First-principles data

NiSbO4 (Imma) was studied in r2SCAN+U shifted to the HSE06 gap, where its refractive index na at 589 nm equals 2.39, its nb(589 nm) equals 2.29 and its index of refraction along c at a wavelength of 589 nm equals 2.12.

Rb3N2F9 (P321) was studied in r2SCAN+SOC, where its hole-band spin splitting equals 1 meV and its conduction-band spin splitting equals 0.00 meV.

MgPd2Ag (P4/mmm) was studied in r²SCAN, where its average volume per atom equals 16 Å³/atom.

Within r2SCAN shifted to the HSE06 gap, NaSO2 (P2/c) is found to have a calculated absorption onset energy minus bandgap of 0.01 eV, a direct absorption edge (α = 10 μm⁻¹) of 3.53 eV, an α at 589 nm (direct transitions only) of 0.00 per μm and an ideal PCE at 0.5 μm absorber thickness (direct transitions only) of 1.4 %.